{"formula": "saddle point for H migration into the Rh(100) surface", "case": "15.5 H/nm² (9/cell), weakest-bound adatom, surface ↔ subsurface (≤ 2.15 Å deep), most stable site of each, rest on the surface", "xc": "rev-vdW-DF2", "height of H relative to the top atomic plane of the clean surface [Å]": -1.04, "nearest H–Rh separation [Å]": 1.63, "nearest-neighbor H–H distance between this atom and the rest of the layer [Å]": 2.86, "AIM atomic charge q_H [e]": -0.07}
{"formula": "saddle point for H migration into the Ru(10-10) surface", "case": "14.4 hydrogen atoms per square nanometre adsorbed (10 per cell), the most weakly bound one between its most stable site up to 2.15 Å deep and its most stable site 2.15 to 4.3 Å deep, the others staying on the surface", "xc": "rev-vdW-DF2", "height of H relative to the top atomic plane of the clean surface [Å]": -2.42, "nearest H–Ru separation [Å]": 1.66, "nearest-neighbor H–H distance between this atom and the rest of the layer [Å]": 3.57, "AIM atomic charge q_H [e]": -0.19}
{"formula": "inward-diffusion transition state of H at the ferromagnetic Ni(111) surface", "case": "10.5 hydrogen atoms per square nanometre adsorbed (5 per cell), the most weakly bound one between its most stable site up to 2.15 Å deep and its most stable site 2.15 to 4.3 Å deep, the others staying on the surface", "xc": "rev-vdW-DF2", "height of H relative to the top atomic plane of the clean surface [Å]": -1.92, "nearest H–Ni separation [Å]": 1.54, "nearest-neighbor H–H distance between this atom and the rest of the layer [Å]": 3.24, "AIM atomic charge q_H [e]": -0.19, "shift in the total slab moment [μB]": -2.6}
{"formula": "subsurface interstitial H under the Mo(100) surface", "case": "the most weakly bound atom of an adsorbed layer of 10.1 H atoms/nm² (8 per cell), with the others left on the surface, most stable site up to 2.15 Å deep", "xc": "rev-vdW-DF2", "height of H relative to the top atomic plane of the clean surface [Å]": -1.20, "nearest H–Mo separation [Å]": 1.83, "nearest-neighbor H–H distance between this atom and the rest of the layer [Å]": 2.37, "AIM atomic charge q_H [e]": -0.49}